Computed values

With GGA-PBEsol, we obtain for a (1 1 0) slab of Al5 Ti4 [I4/mmm] (t_film = 6.1 Å) a specific surface energy of 2.04 J m⁻². Calculations on a H-for-O substitution (6-fold site) in Ba1 O3 Zr1 [I4/mcm] (1 of 24 replaced) with r²SCAN yield an energy of substitution of 5.82 eV. Calculations on a (1 0 0) slab of Mo1 Nb1 [P4/nmm] (t_film = 6.8 Å) with vdW-DF3-opt2 yield a work function of 4.79 eV. With r²SCAN, we obtain for ordered KInI2.5Br0.5 [P1] a cell volume per atom of 43.4 Å^3/atom. With GGA-PBEsol, we obtain for Ge6 S4 Se1 Sn1 Te2 [Imm2] a cell volume per atom of 22.8 Å^3/atom. Calculations on the neutral Cd vacancy (site 3 of 5) in Cd5 Hg2 S6 Se1 [Imm2] (periodic cell with 28 atoms) with HSE (remark: doubtful: the moment doesn't fit the electron count, so bands are partly filled on this k-mesh) yield a computed width of the largest electronic gap close to E_F of 0.638 eV, a computed energy of the lowest unoccupied state relative to the highest occupied state of 0.000 eV, a net μ_spin per cell of 1.25 μB and a maximum local spin moment of 0.325 μB. Calculations on the neutral Zn vacancy (site 3 of 3) in Cd1 Mg2 O6 Zn3 [Pm] (periodic cell with 24 atoms) with DD-RSH-CAM (remark: doubtful) yield a computed width of the largest electronic gap close to E_F of 1.753 eV. Calculations on the neutral O self-interstitial in In2 O5 Ti1 [Cmcm] (periodic cell with 48 atoms) with HSE yield a maximum displacement of a host atom from its unrelaxed position of 0.730 Å. Calculations on a (1 1 0) slab of Ag2 Ca1 Se4 Te1 [Imma] (t_film = 14.1 Å) with DFT-LDA yield a work function of 5.00 eV. With PET-OMat-S (machine-learned potential), we obtain for the neutral Te vacancy (next to 6 Ge) in ordered Sn0.25Ge0.75Se0.25Te0.75 [R3m] (32-atom cell, chemical potentials of the pure elements) a formation energy of 1.98 eV. With r²SCAN, we obtain for a (1 0 1) slab of Ca2 Cu4 Mg1 [I4/mcm] (t_film = 15.0 Å) a work function of 3.39 eV. Calculations on Al substituting for Si (6-fold site) in Sn2GeSi3N8 [C2/m] (1 in 6) with PBEsol+D3 (remark: doubtful: the moment doesn't fit the electron count, so bands are partly filled on this k-mesh) yield a net μ_spin per cell of 0.505 μB and a maximum local spin moment of 0.088 μB.